When the gas-phase reaction SiO → O + Si is calculated with rev-vdW-DF2//PBE0-D3(BJ) (remark: not checked against measurements), the heat of reaction, ΔH, at 298 K is 823.8 kJ mol⁻¹.
When the gas-phase reaction POCl3 + H2O → POCl2(OH) + HCl is calculated with PBE0-D3(BJ) (remark: not checked against measurements), the ΔrH(298 K) is -37.3 kJ mol⁻¹ and the reaction entropy at a temperature of 298 K and a pressure of 1 bar is 7 J/(mol K).
We ran PBE0-D3(BJ) on the gas-phase reaction CoCl2(tmeda) + NH3 → CoCl(NH2)(tmeda) + HCl (tmeda: tetramethylethylenediamine) (remark: not checked against measurements) and found that its ΔrH(298 K) is 137.4 kJ mol⁻¹ and its reaction entropy at a temperature of 298 K and a pressure of 1 bar is 4 J/(mol K).
When the ligand-exchange pathway from BCl₃ + AlH(CH₃)₂ to BHCl₂ + Al(CH₃)₂Cl in the gas phase is calculated with r2SCAN-D4//ωB97X-D3(BJ) (remark: not checked against measurements), the reaction enthalpy ΔH_r (298 K) is -99.0 kJ mol⁻¹.
We ran ωB97M(2)//PBE0-D3(BJ) on the gas-phase reaction Mo(O)Et4 → Mo(O)HEt3 + C2H4 (remark: not checked against measurements) and found that its ΔrH(298 K) is 74.1 kJ mol⁻¹.
When gas-phase HI activation by Ru(CH₂CHCHCH₂)(CO)₂ through oxidative addition to yield RuH(CH₂CHCHCH₂)I(CO)₂ is calculated with r2SCAN-D4//ωB97X-D3(BJ) (remark: the same calculation in ωB97M-V missed its lab check on transition metals' reaction enthalpies; a species has a lower, rearranged form; the path may end in a higher isomer of the product), the reaction enthalpy ΔH_r (298 K) is -139.3 kJ mol⁻¹.
When the gas-phase reaction IrCl(PF3)2 + NH3 → Ir(NH2)(PF3)2 + HCl is calculated with ωB97M(2)//PBE0-D3(BJ) (remark: not checked against measurements), the ΔrH(298 K) is 54.3 kJ mol⁻¹.
We ran optB88-vdW//PBE0-D3(BJ) on the gas-phase reaction CH3CH(CH3)NCCHNC(CH3)CH3 → CH3C(CH3)NCHCN + CH3CHCH3 (remark: not checked against measurements) and found that its heat of reaction, ΔH, at 298 K is 182.3 kJ mol⁻¹.
When the gas-phase reaction Cu(P(CH3)3)(acac) → Cu(P(CH3)3) + acac (acac: acetylacetonate) is calculated with r2SCAN+rVV10//PBE0-D3(BJ) (remark: not checked against measurements), the heat of reaction, ΔH, at 298 K is 427.4 kJ mol⁻¹.
When the gas-phase reaction Hdmap → CH3CHCHN(CH3)CH3 + H2O (Hdmap: 1-dimethylamino-2-propanol) is calculated with rev-vdW-DF2//PBE0-D3(BJ) (remark: not checked against measurements), the heat of reaction, ΔH, at 298 K is 34.6 kJ mol⁻¹.
We ran r2SCAN-D4//PBE0-D3(BJ) on the gas-phase reaction Rh(EtCp)(chd) → Rh(EtCp) + chd (chd: 1,3-cyclohexadiene) (remark: not checked against measurements) and found that its heat of reaction, ΔH, at 298 K is 352.4 kJ mol⁻¹.
We ran CCSD(T)//ωB97X-D3(BJ) on the gas-phase reaction CH3CH2SH + Si(O)(OSiH3)3 → CH3CHSH + Si(OH)(OSiH3)3 (second reactant: a molecular model of a non-bridging oxygen, which is an Si-O radical; surface modeled: silica) (remark: not checked against measurements) and found that its reaction enthalpy ΔH_r (298 K) is -122.7 kJ mol⁻¹.
When the gas-phase reaction CoCp(C2H4)2 + H2 → CoH(C2H4)2 + CpH is calculated with PBE0-D3(BJ) (remark: not checked against measurements; a ground state's spin is unsure), the ΔrH(298 K) is 127.8 kJ mol⁻¹ and the reaction entropy at a temperature of 298 K and a pressure of 1 bar is 91 J/(mol K).
When the gas-phase reaction Al(CH3)2Cl → Al(CH2)Cl + CH4 is calculated with r2SCAN+rVV10//PBE0-D3(BJ) (remark: not checked against measurements), the heat of reaction, ΔH, at 298 K is 291.1 kJ mol⁻¹.
When the gas-phase reaction GeH4 + H2S → GeH3(SH) + H2 is calculated with PBE0-D3(BJ) (remark: not checked against measurements), the ΔrH(298 K) is -24.7 kJ mol⁻¹ and the reaction entropy at a temperature of 298 K and a pressure of 1 bar is -6 J/(mol K).
We ran PW6B95-D3(BJ)//ωB97X-D3(BJ) on the gas-phase reaction CH3CH2SH + Si(OCH3)(OSiH3)3 → Si(OH)(OSiH3)3 + CH3CH2SCH3 (second reactant: a molecular model of a methoxy group; surface modeled: silica) (remark: not checked against measurements) and found that its reaction enthalpy ΔH_r (298 K) is -42.2 kJ mol⁻¹.
We ran r2SCAN-D4//ωB97X-D3(BJ) on the homogeneous gas reaction Zn(CH₃)₂ + OH → Zn(CH₂)(CH₃) + H₂O (abstraction route) and found that its reaction enthalpy ΔH_r (298 K) is -77.3 kJ mol⁻¹.
We ran RPBE//PBE0-D3(BJ) on the gas-phase reaction RuH2(PF3)4 → RuH(PF3)4 + H (remark: not checked against measurements) and found that its heat of reaction, ΔH, at 298 K is 285.7 kJ mol⁻¹.
When the gas-phase reaction SiCl2I2 → SiCl2 + I2 is calculated with PBE0-D3(BJ) (remark: not checked against measurements), the heat of reaction, ΔH, at 298 K is 291.8 kJ mol⁻¹ and the entropy change on reaction at a temperature of 298 K and a pressure of 1 bar is 157 J/(mol K).
We ran PBE0-D3(BJ) on the gas-phase reaction InH2F → InH + HF (remark: not checked against measurements) and found that its ΔrH(298 K) is 76.8 kJ mol⁻¹ and its reaction entropy at a temperature of 298 K and a pressure of 1 bar is 116 J/(mol K).
We ran CCSD(T)//ωB97X-D3(BJ) on the gas-phase protolysis Zn(CH3)2 + CH3OH → Zn(CH3O)(CH3) + CH4 and found that its reaction enthalpy ΔH_r (298 K) is -58.3 kJ mol⁻¹.
We ran PBE0-D3(BJ) on the gas-phase reaction IrCl(PF3)2 + SiH4 → IrH(PF3)2 + SiH3Cl (remark: not checked against measurements) and found that its ΔrH(298 K) is 42.1 kJ mol⁻¹ and its reaction entropy at a temperature of 298 K and a pressure of 1 bar is 33 J/(mol K).
We ran r2SCAN-D4//PBE0-D3(BJ) on the gas-phase reaction Ag(hfac) + H2O → Ag(OH) + Hhfac (hfac: hexafluoroacetylacetonato) (remark: not checked against measurements) and found that its ΔrH(298 K) is 117.6 kJ mol⁻¹.
We ran ωB97M(2)//PBE0-D3(BJ) on the gas-phase reaction AlCl2(NHiPr) → AlCl2(NH2) + propene (remark: not checked against measurements) and found that its ΔrH(298 K) is 67.2 kJ mol⁻¹.